Crystal; System; Functional; Remark; Mean ICOHP of the intact back bonds to Ga before the modification (lifted surface O bonded to 2 H of the added atoms) [eV]; Mean ICOHP of the intact back bonds to Ga after the modification (lifted surface O bonded to 2 H of the added atoms) [eV]
β-Ga2O3 (010) facet (fluorinated, rearranged, F in terminal and bridging positions) after an areal HF uptake of 4.4 nm⁻²; cell area 1.37 nm²; r2SCAN+rVV10; "a rebuilt layer, which a real surface needn't reach; from a provisional projection"; -5.70; -4.87